Eu2(CN2)Cl2 (space group C2/m) by DFT-PBE -> density 4.70 g/cc, energy relative to the most stable decomposition products -31 meV/atom, energy of cohesion 5.12 eV per atom
RbBrCl2 (space group I4/mcm) by DFT-r2SCAN -> heat of formation -1.2 eV per atom [observed: RbBrCl2 (phase not stated): formation enthalpy -116.2 kcal/mol (298 K)]
rhombohedral ordered Mg0.5Hg0.5O (space group R-3m, rhombohedral) by r²SCANh -> theoretical minimum direct band gap 3.60 eV, density 8.06 g/cc, energy relative to the most stable decomposition products 8 meV/atom
cubic CDy3In (space group Pm-3m, cubic) by r²SCAN+rVV10 -> heat of formation -0.7 eV per atom
triclinic Cl7SSb (space group P-1, triclinic) by r²SCAN+D4 -> density 2.62 g/cc, energy relative to the most stable decomposition products 64 meV/atom
orthorhombic BLiO2 (space group Pna21, orthorhombic) by the Bethe-Salpeter equation (on r²SCAN's bands) -> S1 exciton binding energy (BSE) 1.419 eV, energy separation from S1 to the first bright excitonic state 201 meV, energy of the first non-dark singlet exciton relative to the lowest singlet 201 meV, singlet–triplet exchange splitting of the lowest exciton 258.0 meV
cubic Cu3O4 (space group Pm-3n, cubic) by DFT-r2SCAN -> net spin moment 0.0 μ_B/atom
hexagonal Ga3VZr2 (space group P63/mmc, hexagonal) by DFT-r2SCAN -> mean atomic volume 17 A^3/atom
TmAl2 (space group Fd-3m) by DFT-r2SCAN -> density 6.35 g/cc, energy relative to the most stable decomposition products -93 meV/atom, D(EF) 0.60 per eV per atom [observed: density 6.286 g/cm³ (X-ray density)]
monoclinic Cl6Lu3N (space group C2/m, monoclinic) by r²SCAN+rVV10 -> density 5.31 g/cc, energy relative to the most stable decomposition products 52 meV/atom, energy of cohesion 5.12 eV per atom
rhombohedral CaF6Pb (space group R-3, rhombohedral) by DFT-r2SCAN -> theoretical minimum direct band gap 4.55 eV
rhombohedral AsF6Li (space group R-3, rhombohedral) by DFT-HSE06 -> net spin moment 0.0 μ_B/atom